Computed values

crystal  space group  functional  remark  net magnetization [μ_B/atom]
Ba3O8Ti3  Cmcm  DFT-r2SCAN  -  0.1
AgCuHgSe4Si  I-4  DFT-r2SCAN  -  0.0
Mg3O6Ru  R3  DFT-r2SCAN  -  0.2
Li2Cu3Ga  R-3m  DFT-PBEsol  -  0.0
C3NScTi2V  Amm2  DFT-r2SCAN  -  0.0
ordered Hg0.2Cd0.8S  R3m  r2SCAN+rVV10  -  0.0
InIr2O6  P21/m  SCAN  -  0.0
Co3Si  P63/mmc  DFT-r2SCAN  -  1.0
EuMgPd  Pnma  DFT-r2SCAN  the magnetic order is undecided  2.4
AlCuHg2Se4  I-4  DFT-r2SCAN  -  0.0
Hg5In2S8  C2  DFT-r2SCAN  -  0.0
ordered Mg0.2Cd0.8Te  P3m1  r2SCAN+rVV10  -  0.0
Cs2NbSCl5  I4mm  r2SCAN+rVV10  -  0.0
CsGdSiS4  P212121  DFT-r2SCAN  the magnetic order is undecided  0.0
Pb7Bi4Se13  C2/m  r2SCAN+rVV10  -  0.0
AgSe3SrY  Cmcm  DFT-r2SCAN  -  0.0
I3Np  Cmcm  r2SCAN+rVV10  -  0.0
CdIn4Sb4Se  Cm  DFT-r2SCAN  -  0.0
CaSb10O10S6  C2/c  DFT-HSE06  -  0.0
Bi15LaO24  P1  r2SCANh  -  0.0
ordered Zr0.125Ti0.875O2  Immm  r2SCANh  -  0.0
kuramite Cu3S4Sn  -  DFT-HSE06  -  0.0
BiO4Sb  P21/c  r2SCAN+rVV10  -  0.0
Ba23CaO32Sr8  P4/mmm  r2SCAN0  -  0.0
MnN3Zr2  Immm  DFT-r2SCAN  -  0.0
AgAlSe4Sn  I-4  DFT-r2SCAN  -  0.0
ScGeTe3  P21/m  r2SCANh  -  0.0
CuAu-ordered InAlAs2  P-4m2  DFT-r2SCAN  -  0.0
AlC2Ta3 MAX phase  -  DFT (LDA)  -  0.0
Hf5N6Ti  C2/m  DFT-r2SCAN  -  0.0
TiO  P-62m  DFT-r2SCAN  -  0.0
AgIn36Te17Se18  Cm  r2SCAN+rVV10  -  0.0